{"formula": "N2TaW", "sg": "Pmm2", "case": "Ru replacing Ta (site 2 of 2), 1 out of 6", "xc": "r²SCAN+SOC", "average DOS within approximately ±0.4 eV of the Fermi level [states/eV per atom]": 0.334}
{"formula": "CuAl7", "sg": "P2/m", "case": "Ga substituting for Al (site 2 of 5), 1 in 28", "xc": "DFT (PBEsol)", "unit-cell parameter a [Å]": 4.851, "lattice parameter b [Å]": 2.841, "length of lattice vector c [Å]": 9.133, "average distance from the impurity site to the 12 nearest atoms [Å]": 2.841, "ΔV/V (per-atom volumes) [%]": 0.044}
{"formula": "HfSSe5Sn2", "sg": "Cm", "xc": "PBE+D3(BJ)", "mean interlayer distance [Å]": 6.059}
{"formula": "KZnLaH6", "sg": "P3m1", "case": "neutral Zn vacancy, 54-atom cell, from the pure elements", "xc": "DFT (PBE)", "remark": "doubtful: it includes the strain energy of another functional's geometry", "defect formation enthalpy ΔH_f [eV]": 3.15}
{"formula": "CoCu", "sg": "P-6m2", "xc": "DFT (PBE)", "magnetic moment per atom [Bohr magnetons per atom]": 0.79}
{"formula": "Al3As5Ga2", "sg": "P1", "case": "neutral Al vacancy (site 3 of 3), 30-atom host supercell, chemical potentials taken from the elemental phases", "xc": "DFT (PBE)", "remark": "doubtful: it includes the strain energy of another functional's geometry", "defect formation enthalpy ΔH_f [eV]": 3.53}
{"formula": "epsilon-InSe", "sg": "P-6m2", "case": "sheet, 1 layer", "xc": "PBE+D3(BJ)", "reciprocal of the direction-averaged inverse hole effective mass [m0]": 4.774}
{"formula": "Nb5Te4", "sg": "I4/m", "case": "(001) surface, 3.6 Å film", "xc": "DFT-LDA", "average DOS within approximately ±0.2 eV of the Fermi level [states/eV per atom]": 0.782}